First-principles data

Task: estimate the r2SCAN result for Cu4ScSn (110) (F-43m, No. 216) (terminated by 2 Cu over ScCu2Sn and, on the other side, terminated by ScCu2Sn over 2 Cu).
Answer: mean surface energy γ 1.21 J m-2 and isotropic part of the mean tensile surface stress 1.9 N/m

Task: estimate the r²SCAN with HSE06 band edges result for the point defect La(Ba) in BaMgO2 (Cmcm, No. 63) (remark: further charges may be stable).
Answer: unpaired-electron count n_unp at a net charge of +1 0.00 and unpaired-electron count n_unp at a net charge of 0 1

Q: What does r2SCAN give for AuMg2PtSc2Zn2 (001) (P-4m2, No. 115) (terminated by ScMg over PtZn)?
A: The work function φ is 3.28 eV.

Task: estimate the HSE06 result for C4H14CdCl4N2 (011) (P2_1/c, No. 14) (terminated by Cl over Cd2Cl2, from the bulk band edges).
Answer: conduction band minimum below the vacuum level 3.20 eV

Task: estimate the HSE06 result for the point defect Mg(i) in MgO4Te (P2/c, No. 13) (remark: further charges may be stable).
Answer: trap level E_t − E_v (0/2+) 2.76 eV and trap depth E_c − E_t (0/2+) 0.86 eV

Q: What does r²SCAN with HSE06 band edges give for the point defect Cd(Al) in AgAlCd2O4 (I-42m, No. 121) (chemical potentials set by the host's decomposition products)?
A: The ΔH_f (E_F = E_VBM + E_g/2) is 2.11 eV.

Task: estimate the r²SCAN with HSE06 band edges result for the point defect V(Se) in olivine-type GeMg2Se4 (8d site (0.17, 0.52, 0.25), growth conditions most favorable to the defect) (remark: further charges may be stable).
Answer: ΔH_f (E_F = E_VBM + E_g/2) 1.41 eV

Q: What does HSE06 give for GeO8Sr6 (100) (Fm-3m, No. 225) (terminated by O over Sr4O2, from the bulk band edges)?
A: The E_vac − E_VBM is 4.34 eV.

Task: estimate the HSE06 result for the (10-1) surface of RbVP2S7 (C2) (ending in S over P, S, S and RbVS, from the bulk band edges).
Answer: E_vac − E_VBM 6.42 eV

Task: estimate the r²SCAN with HSE06 band edges result for the point defect V(Sn) in perovskite BaO3Sn.
Answer: trap level E_t − E_v (4-/3-) 1.61 eV and trap depth E_c − E_t (4-/3-) 0.90 eV

Q: What does r2SCAN give for AlBa3FO4 (100) (Pnma, No. 62) (terminated by O over Ba)?
A: The outward displacement of the outermost O atoms relative to the slab centre is -0.28 Å.

Task: estimate the r²SCAN+rVV10 with HSE06 band edges result for C9H5N3 (P2_1/c, No. 14).
Answer: p-type Fermi-level pinning energy relative to the valence band maximum 1.72 eV and n-type doping limit below the CBM 0.58 eV

Task: estimate the r2SCAN result for Cl9InLiNb3 (01-1) (P-1, No. 2) (terminated by Cl over Cl, Cl and Li).
Answer: outward displacement of the outermost Cl atoms relative to the slab centre 0.02 Å

Task: estimate the DD-RSH-CAM result for the point defect V(S) in Ag2Al2STe3 (C2, No. 5).
Answer: trap level E_t − E_v (0/2+) 0.48 eV, trap depth E_c − E_t (0/2+) 2.05 eV, trap level E_t − E_v (1-/0) 1.79 eV, trap depth E_c − E_t (1-/0) 0.74 eV, trap level E_t − E_v (2-/1-) 2.20 eV and trap depth E_c − E_t (2-/1-) 0.34 eV

Q: What does HSE06 give for Na3O4Sb (10-1) (P2/c, No. 13) (terminated by O over O and Na3Sb, from the bulk band edges)?
A: The E_vac − E_VBM is 6.29 eV.

Task: estimate the r2SCAN result for CuSiYb (P6_3/mmc, No. 194).
Answer: theoretical energy gap 0.00 eV

Q: What does r²SCAN+rVV10 give for HgMg2Se3 (101) (Cc, No. 9) (terminated by HgMg2Se3 over HgMg2Se3, from the bulk band edges)?
A: The E_vac − E_VBM is 6.17 eV.

Task: estimate the r²SCAN with HSE06 band edges result for the point defect Sm(Cd) in wurtzite-stannite CdCu2GeSe4 (in the growth environment that most promotes this defect) (remark: further charges may be stable).
Answer: ΔH_f (E_F = E_VBM + E_g/2) 1.27 eV

Q: What does HSE06 give for a nearest-neighbor O(i)–F(i) pair in zincblende GeSi (ordered mixed crystal) (remark: F_i(+1) can rearrange into a lower defect; F_i can rearrange into a lower defect)?
A: The association energy for (F(i)-O(i))¹⁺ formed from F(i)¹⁺ + O(i)⁰ (isolated defects minus complex) is 0.71 eV.

Task: estimate the r²SCAN with HSE06 band edges result for the point defect Ga(i) in hexagonal GaInO3 (remark: further charges may be stable).
Answer: luminescence band width at 300 K for capture of a hole by the defect with charge +1 0.48 eV

Task: estimate the r2SCAN result for rhombohedral Ni3Se2 (11-20) (R32, No. 155) (terminated by 2 Se over 2 Ni).
Answer: work function φ 5.31 eV

Task: estimate the r2SCAN result for the point defect V(O)⁰ in CuGa2O10Se3 (Pmna, No. 53) (O-rich chemical potentials, position 8i, (x, y, z) = (0.21, 0.18, 0.11)).
Answer: energy of formation 2.19 eV

Task: estimate the HSE06 result for a nearest-neighbor N(i)–Si(Hf) pair in monoclinic HfO2 (P2_1/c, No. 14) (remark: the host may rearrange around Si_Hf–N_i(-3)).
Answer: total magnetic moment in charge state -3 0 μB

Task: estimate the r²SCAN with HSE06 band edges result for the point defect H(i) in CdS2Zn (P-4m2, No. 115) (in the growth environment that most promotes this defect).
Answer: E_f(q = +1, E_F = E_VBM) 0.23 eV and E_f(q = -1, E_F = E_VBM) 4.31 eV

Task: estimate the r²SCAN+rVV10 result for the (100) surface of Ba4WN4Cl2 (P21/m) (ending in Ba over N).
Answer: bulk CBM minus lowest unoccupied surface-state energy 0.30 eV and half the trace of the surface stress tensor (tensile positive) 0.5 N/m

Task: estimate the r2SCAN result for the point defect V(P)⁰ in PRhSe (P2_13, No. 198) (μ_P at the P-rich limit) (remark: ends as Se on P's site beside a vacancy of Se).
Answer: formation energy before relaxation 3.88 eV

Q: What does HSE06 give for Mg on Zr's site next to Ta on Zr's site in monoclinic ZrO2 (P21/c) (remark: the host may rearrange around Mg_Zr–Ta_Zr(+2); the host may rearrange around Mg_Zr(+2))?
A: The association energy for Fermi level at the host's own trapped hole's level (isolated defects minus complex) is -0.02 eV.

Q: What does r²SCAN+rVV10 give for C3OY8 (0001) (R-3m, No. 166) (terminated by 4 Y over C3O)?
A: The cleavage energy is 140.8 meV/Å^2 and the half the trace of the surface stress tensor (tensile positive) is 1.1 N/m.

Q: What does r2SCAN give for B4S7Sr (110) (Pmn2_1, No. 31) (terminated by B over S)?
A: The specific surface energy is 0.48 J m-2.

Task: estimate the r²SCAN with HSE06 band edges result for the point defect V(Y) in Sc3Se6Y (P2_1/m, No. 11) (in the growth environment that most promotes this defect).
Answer: ΔH_f (E_F = E_VBM + E_g/2) 0.55 eV

Q: What does RPA+ on r²SCAN's orbitals give for interstitial Mg (Mg(i)) diffusion in CSi (4H, charge state +2) (remark: this method missed its lab check)?
A: The hopping barrier within the (0 0 1) plane is 2.72 eV.

Q: What does HSE06 give for the point defect Ti(Zn) in cubic TeZn?
A: The spectral width of the emission at T = 300 K (e⁻ capture, initial q = +1) is 0.25 eV.